Calculated properties

Task: estimate the rev-vdW-DF2 result for the band of the C-C stretch of CH bonded to two C and Ru (mixed with the bend of CH bonded to two C and Ru; the higher in wavenumber of 2 such; 2 modes per cell) at the reacting site after the step RuCp2 → Ru(C5H5)* + C5H5* on adsorbate-free W(110) (slab model with a cell area of 1.1 nm²) (remark: the product may have lower forms).
Answer: mean length of the stretching bonds 1.429 Å

Task: estimate the r2SCAN+rVV10 result for single Zn atom on freestanding 1T-TiS₂ monolayer with one S vacancy in the top S layer (adsorbed state for incidence from below) (remark: the spin state depends on the k-mesh).
Answer: Hirshfeld moment of Zn 0.00 μB and net spin moment 3.88 μB

Q: What does HSE06 on r2SCAN geometries give for As_Ga at the As core of the vacancy-type Frank partial in gallium arsenide (GaAs) (space group F-43m, no. 216) (partial with b = 1/3⟨111⟩ bounding a (111) stacking fault, ξ ∥ ⟨110⟩, lowest-energy core of those found, 1 defect per 16.0 Å of line length) (remark: not checked against measurements)?
A: The most stable charge state (at the core, Fermi level at mid-gap) is 0.00 e, the most stable charge state (in the bulk, Fermi level at mid-gap) is 1 e, the transition level above the bulk valence band (0/-2, at the core) is 1.19 eV, the transition level above the bulk valence band (+2/+1, in the bulk) is 0.50 eV and the transition level above the bulk valence band (+1/0, in the bulk) is 0.86 eV.

Task: estimate the optB88-vdW//rev-vdW-DF2 result for SiHCl₃ on Si-terminated Mo₃Si(110) with 14.8 F atoms per nm² preadsorbed (periodic surface cell of 1.35 square nanometres) (remark: the same calculation in rev-vdW-DF2 missed its lab check on clean surfaces; the surface itself rearranges; the layer rearranges into a lower form than its reference; may include a further rebuilding of the surface; it binds differently on the clean surface).
Answer: change in adsorption energy from the clean surface (positive if weaker) 0.10 eV

Q: What does RPBE give for a 6-atom Al cluster on TiN(111), with a full layer of F in the places of the next N (lowest form found, unreacted with the surface) (remark: the same calculation in r2SCAN+rVV10 missed its lab check; the intact adatom is only metastable; a larger cell may hold a lower, longer shape; rests on an intact structure that is metastable against reacting with the surface; a cluster changed between flat and heaped in this method; an idealized termination)?
A: The energy to detach one atom as an isolated adatom is 1.80 eV.

Task: estimate the PBEsol ΔSCF on r2SCAN+rVV10 geometries result for an F atom (bonded to C, and to Mo of the surface) of intact adsorbed CF2 on Mo(110), with half a layer of O in threefold hollows (2×1) (coverage 0.89 per nm²) (remark: its lab check passed, but had no case like this).
Answer: core-level F 1s binding energy (from the Fermi level, calibrated to one measured line) 685.48 eV

Task: estimate the r2SCAN result for an O atom (bonded to 3 Ga; 3.54 Å from the defect) at an O vacancy (charge +2; the missing O was bonded to 3 Ga; nearest metals Ga at 1.9 Å, Ga at 2.1 Å, Ga at 2.4 Å, Ga at 3.1 Å and In at 3.3 Å) in amorphous In-Ga-O with In:Ga = 1:2 (remark: not checked against measurements; a learned potential made the glass; without the cell's charged background, about 0.2 eV higher per unit of positive charge; with the core hole its sign may differ).
Answer: initial-state O 1s binding-energy shift (relative to its element's mean in the defect-free film) -0.08 eV and initial-state O 1s binding-energy shift (relative to the same atom without the defect) -0.09 eV

Task: estimate the r2SCAN result for Y diffusing by the vacancy mechanism in dimolybdenum carbide (Mo₂C) (space group Pbcn, no. 60) (substituting for Mo, with an Mo vacancy partner, cell setting a < c < b, rich conditions bounded by the elemental phases or by spontaneous vacancy formation, other compounds neglected) (remark: this method missed its lab check; diffusion in real samples may be far faster).
Answer: activation energy of diffusion with equilibrium vacancies (Mo-rich) 4.85 eV and activation energy of diffusion with equilibrium vacancies (C-rich) 4.60 eV

Q: What does r2SCAN+rVV10 give for HfS2 (space group P-3m1) (1T polytype, in tension along [0001], other stresses relaxed)?
A: The gap between the layers (at 10% tensile strain) is 3.569 Å, the gap between the layers (at 12.5% tensile strain) is 3.717 Å and the gap between the layers (at 15% tensile strain) is 3.865 Å.

Q: What does RPBE give for B substituting for Si at the coincidence interface of Si-terminated CoSi2(111) with bcc Ta(110) (one solute atom per 1.22 nm², matched at 5:8 surface cells, rotated by 24.7°, Ta strained by 0.5% and -1.5%) (remark: not checked against measurements; an idealized interface, with no sites tried inside the Ta)?
A: The segregation energy from a substitutional site in bulk CoSi2 (negative if bound) (most stable site) is -1.20 eV.

Task: estimate the G0W0@ωB97X-D3(BJ)//ωB97X-D3(BJ) result for gaseous Ni(MeCp)(OH) (name: hydroxo(methylcyclopentadienyl)nickel) (remark: not checked against measurements).
Answer: binding energy of occupied level 7 (counted from the highest, with levels of like energy grouped) 10.4 eV, binding energy of occupied level 8 (counted from the highest, with levels of like energy grouped) 10.5 eV, binding energy of occupied level 9 (counted from the highest, with levels of like energy grouped) 10.8 eV, binding energy of occupied level 10 (counted from the highest, with levels of like energy grouped) 11.1 eV, binding energy of occupied level 11 (counted from the highest, with levels of like energy grouped) 12.7 eV and binding energy of occupied level 12 (counted from the highest, with levels of like energy grouped) 12.8 eV

Task: estimate the harmonic transition-state theory on optB88-vdW//rev-vdW-DF2 result for (CH₃)₃CNH₂(a) → CH₃C(CH₂)(CH₃)NH₂(a) + H(a) on Ru(0001) precovered with 0.6 p-cymene/nm² (1.59 nm² cell, cymene: p-cymene) (remark: the same calculation in rev-vdW-DF2 missed its lab check on clean surfaces' barriers; may be too fast, as any rise to the separated fragments isn't counted).
Answer: log10 of the forward rate constant in s⁻¹ (200 °C) 5.4, log10 of the forward rate constant in s⁻¹ (300 °C) 6.6 and log10 of the forward rate constant in s⁻¹ (400 °C) 7.4

Task: estimate the rev-vdW-DF2 result for the band of the bend of OH bonded to Ga (one mode per cell) at the reacting site before the step O-H* + O-Si(SiCl3)Cl2* → (O)2Si(SiCl3)Cl* + HCl (earlier: Si2Cl6 binds at O-H and loses Cl as HCl; SiCl3 = trichlorosilyl) on a-InGaZnO₄ with 6.9 surface OH sites per nm² (slab model with a cell area of 1.2 nm²) (remark: not checked against measurements; one small patch, and a learned potential made the glass).
Answer: infrared intensity (per cell, field normal to the surface) 8.6 km/mol

Q: What does r2SCAN+rVV10 with spin–orbit coupling give for As_Ga in free-standing monolayer GaSe (remark: such values missed their lab check)?
A: The transition level above valence band (+2/+1) is -0.21 eV, the transition level below conduction band (+2/+1) is 2.78 eV, the transition level relative to the vacuum level (+2/+1) is -6.27 eV, the transition level above valence band (+1/0) is 0.44 eV, the transition level below conduction band (+1/0) is 2.12 eV and the transition level relative to the vacuum level (+1/0) is -5.61 eV.

Q: What does ωB97M-V/SMD//B3LYP-D4 give for Si-C bond cleavage of the SiF₃-C₂H₅ cluster by F⁻ in aqueous solution (pristine or plasma-exposed low-k film model) (1 M etchant, 3 more waters treated explicitly, associative channel, distinct from the lowest-lying path found) (remark: this method missed its lab check)?
A: The Gibbs energy barrier at 25 °C (largest rise from the reactants or any minimum reached first) is 142.4 kJ/mol.

Task: estimate the r2SCAN result for F_O in amorphous In-Zn oxide (In:Zn = 1:3) (substituting for O that had Zn neighbors at 1.95, 2.00 and 2.03 Å and one In at 2.05 Å, Fermi energy at the conduction band edge, with respect to ½F₂ and ½O₂) (remark: a learned potential made the glass; not checked against measurements; one site in one model; includes a lasting rearrangement of the glass).
Answer: formation energy (charge +1) -1.30 eV

Q: What does PBEsol give for Si- and Sn-codoped o-ZrO₂ (Pca2₁), Si at 3.12% and Sn at 3.12% of the cation sublattice (zero stress, one Zr₃₀SiSnO₆₄ SQS supercell, best unconstrained minimum-energy path found for switching 32 f.u.) (remark: not checked against measurements; the path passes a structure below both polar states)?
A: The switching barrier is 5.1 meV per formula unit.

Task: estimate the r2SCAN ΔSCF on HSE06 geometries result for an O atom (bonded to 2 Si at 1.64 Å with an angle of 149°; 1.6 Å from the defect's centre; at the Si/SiO2 interface at the channel's lower face) at a Si dangling bond (backed by two Si and one O) (charge 0; spin moment 1 μB; 0.5 Å into the Si from the Si/SiO2 interface at the channel's lower face) in a stack of ZrO2/SiO2 on Si(001) (remark: atoms' shifts narrowly missed their lab check; one small model of the interface; the mean of any spin-split line).
Answer: core-level O 1s binding-energy shift (relative to the same atom without the defect) -0.08 eV

Q: What does HSE06 give for Pt_Zn in MgZn₃Se₄ (space group P-43m, no. 215) (ordered alloy, elemental reference states for all atomic chemical potentials) (remark: a hybrid suits this metal reservoir poorly; not checked against measurements)?
A: The formation energy with Fermi level in mid gap is 2.84 eV, the most stable charge with Fermi level in mid gap is 0.00 e, the formation energy with Fermi level at valence band top (charge +1) is 2.15 eV, the formation energy with Fermi level at valence band top (charge 0) is 2.84 eV, the formation energy with Fermi level at valence band top (charge -1) is 4.46 eV and the formation energy with Fermi level at valence band top (charge -2) is 6.92 eV.

Task: estimate the TASK result for oxygen interstitial close to the amorphous Al₂O₃/amorphous InGa₃Zn₂O₈ interface (amorphous InGa₃Zn₂O₈ layer, 0.2 Å away from interface 1, bonded to 1 oxygen when the charge is +2, and to 2 gallium and 2 zinc when it is -2) (remark: one site in one model; includes a wider rearrangement of the stack; the defect moves or rebonds away from this site; its depth differs with its charge; the same calculation in HSE06 missed its lab check).
Answer: effective correlation energy U (charge 0) -0.70 eV

Task: estimate the transition-state theory on ωB97M-V//r2SCAN+rVV10 result for the reaction O-Mn(iPr-amd)* + H2O → O-Mn(OH)* + HiPr-amd (co-reactant's ligand exchange; following O-H* + Mn(iPr-amd)2 → O-Mn(iPr-amd)* + HiPr-amd; the grafted Mn is bonded to one O and one OH of the surface; iPr-amd = N,N'-diisopropylacetamidinato) on hydroxylated α-cristobalite SiO₂(101) with 4.9 single silanols per nm² (1.63 nm² simulation cell) (remark: r2SCAN+rVV10 missed its lab check on barriers; a higher saddle may lie on the way; a lower path may exist; the products lie above the transition state; the saddle may be that of another motion).
Answer: log10 of the rate of crossing the barrier in s⁻¹ (from the gas at 1 Torr, per free site, 200 °C) 4.8, log10 of the rate of crossing the barrier in s⁻¹ (from the gas at 1 Torr, per free site, 300 °C) 4.6, log10 of the rate of crossing the barrier in s⁻¹ (from the gas at 1 Torr, per free site, 400 °C) 4.4, log10 of the rate constant of crossing the barrier in s⁻¹ (from the adsorbed state, 100 °C) 7.3, log10 of the rate constant of crossing the barrier in s⁻¹ (from the adsorbed state, 200 °C) 8.9 and log10 of the rate constant of crossing the barrier in s⁻¹ (from the adsorbed state, 300 °C) 9.9

Q: What does transition-state theory on rev-vdW-DF2//r2SCAN+rVV10 give for the etch step HF(g) → F (on 1 Zr) + H (on 1 O) (HF splitting its H-F bond, starting over Zr and O) on hydroxylated monoclinic ZrO₂(-111) with terminal OH at 2.3, bridging OH at 2.3 and H₂O at 2.3 per nm² (lateral cell size: 1.33 nm²) (remark: not checked against measurements)?
A: The log10 of the rate constant of crossing the barrier in s⁻¹ (from the adsorbed state, 25 °C) is 11.6, the log10 of the rate constant of crossing the barrier in s⁻¹ (from the adsorbed state, 250 °C) is 12.0 and the log10 of the rate constant of crossing the barrier in s⁻¹ (from the adsorbed state, 600 °C) is 12.2.

Task: estimate the r2SCAN+rVV10//rev-vdW-DF2 result for Ta(CH₃O)₅(NH)(ads) → Ta(CH₃O)₅(ads) + NH(ads) on ε-TaN(10-11) (N termination) (remark: the same calculation in rev-vdW-DF2 missed its lab check; a much lower path may exist).
Answer: activation barrier from the adsorbed reactant 1.89 eV

Q: What does transition-state theory with Eckart tunneling on r2SCAN-D4//ωB97X-D3(BJ) give for the gas-phase protolysis HfI4 + PH3 → Hf(PH2)I3 + HI (remark: the same calculation in ωB97M-V missed its lab check on rates)?
A: The log10 of the rate constant in cm³ molecule⁻¹ s⁻¹ (100 °C, high-pressure limit) is -31.1, the log10 of the rate constant in cm³ molecule⁻¹ s⁻¹ (200 °C, high-pressure limit) is -27.2, the log10 of the rate constant in cm³ molecule⁻¹ s⁻¹ (300 °C, high-pressure limit) is -24.6 and the log10 of the rate constant in cm³ molecule⁻¹ s⁻¹ (400 °C, high-pressure limit) is -22.7.

Q: What does B3LYP-D4/C-PCM with no outer waters give for [Au(CH₃N₅)₂(OH)₂]+ (solvent: water) (square planar, singlet, ligand bound by 2 ring N, protonated at ring N ×2; ligand, in any protonation state: 5-aminotetrazolate)?
A: The highest harmonic wavenumber is 3756 cm-1.

Task: estimate the LAK with a full core hole on r2SCAN geometries result for an O atom (of a hydroxyl; neighbours Ga at 1.93 Å (which has 5 O), In at 2.21 Å (6 O), Ga at 2.34 Å (5 O); H at 0.983 Å; 0.98 Å from the defect) at interstitial H (charge +1; as a hydroxyl; nearest metals Ga at 2.4 Å, In at 2.6 Å, Ga at 2.8 Å, Ga at 2.9 Å and In at 3.0 Å) in amorphous In-Ga-O with In:Ga = 2:1 (broadened by 1 eV, energy scale aligned to the experimental peak of ZnO) (remark: not checked against measurements; a learned potential made the glass).
Answer: peak cross-section of the O K-edge absorption (1st of 2 peaks) 1.14 Mb and peak cross-section of the O K-edge absorption (2nd of 2 peaks) 1.13 Mb

Task: estimate the PBEsol on r2SCAN geometries result for Li diffusing by the vacancy mechanism in diniobium nitride (Nb₂N) (space group P-31m, no. 162) (substitutional on the Nb site, paired with V_Nb) (remark: the same calculation in r2SCAN missed its lab check).
Answer: activation energy of diffusion at a fixed vacancy concentration 2.82 eV

Task: estimate the r2SCAN+rVV10 result for the ligand transfer F* + SiBr(CH3)3 → Br* + SiF(CH3)3, which hands Br to a top Li atom (originally bonded to 5 F) on LiF surface with (100) orientation (in-plane supercell area: 1.18 nm2) (remark: not checked against measurements; the product has a lower form).
Answer: reaction energy (from the separated reactants to the separated products) 1.42 eV and desorption energy of the gaseous product 1.15 eV

Q: What does PBEsol on HSE06 geometries give for an N vacancy (charge +3; 3.9 Å into the GaN from the interface at the Ga face (0001) of GaN; nearest its centre are Ga at 2.4 Å, Ga at 2.4 Å and Ga at 2.5 Å) in a stack of SiO2 on the polar faces of GaN (remark: atoms' shifts narrowly missed their lab check; one small model of the interface; an unsure alignment)?
A: The initial-state Ga 2p binding-energy shift caused by the defect (mean over 2 atoms 2.4 Å from the defect's centre) is 2.00 eV, the initial-state Ga 2p binding-energy shift caused by the defect (one atom 2.5 Å from the defect's centre, the lower in value of 2 sorts there) is 1.77 eV, the initial-state Ga 2p binding-energy shift caused by the defect (one atom 2.5 Å from the defect's centre, the higher in value of 2 sorts there) is 1.93 eV, the initial-state N 1s binding-energy shift caused by the defect (mean over 2 atoms 3.1 Å from the defect's centre, the lower in value of 2 sorts there) is 1.31 eV, the initial-state N 1s binding-energy shift caused by the defect (one atom 3.1 Å from the defect's centre, the higher in value of 2 sorts there) is 1.54 eV and the initial-state N 1s binding-energy shift caused by the defect (one atom 3.2 Å from the defect's centre, the 3rd highest in value of 3 sorts there) is 1.21 eV.

Task: estimate the rev-vdW-DF2 result for the decomposition of chemisorbed or physisorbed CH₃C to surface-bound CH₂C and H on Al/Ru-terminated RuAl(110).
Answer: C-H distance in the transition state (breaking bond) 1.64 Å, magnitude of the transition state's imaginary frequency (rigid slab) 829 cm-1, net Bader charge on the adsorbate in the transition state -0.67 e and zero-point correction to the forward barrier -0.14 eV

Task: estimate the ωB97M-V//ωB97X-D3(BJ) result for gaseous SeCl(OSiMe3) (name: chloro(trimethylsiloxo)selenium).
Answer: change in the cation's energy on relaxing from the neutral's geometry -0.47 eV and change in the anion's energy on relaxing from the neutral's geometry -1.68 eV

Task: estimate the r2SCAN+rVV10 result for substitutional Nb on the Pd site in a freestanding pentagonal PdSe₂ monolayer.
Answer: most stable charge with Fermi level in mid gap 0.00 e